Computed values

Within r2SCAN+rVV10, the reaction O-AsCl2* + H2O → O-AsCl(OH)* + HCl (co-reactant's ligand exchange; following O-H* + AsCl3 → O-AsCl2* + HCl; the grafted As is bonded to one O of the surface) on α-cristobalite SiO$_{2}$(101) surface with 4.9 single silanol groups/nm² (computational cell spanning 1.63 nm^2) is found to have a vacuum-aligned highest occupied eigenvalue of the initial slab of -7.81 eV, an energy of the slab's lowest unoccupied state relative to the vacuum level before reaction of -2.57 eV and a change in outward dipole moment per cell from the initial surface to the transition state of 0.15 e Å.